Computed values

r2SCAN with semicore states predicts that a Zn atom (bonded to 4 O at 1.94 to 2.07 Å) in amorphous InGaZnO4 (defect-free, quenched sample 5) (remark: such values missed their lab check; a learned potential made the glass) has a ⁶⁷Zn NQCC (C_Q) of 19.3 MHz.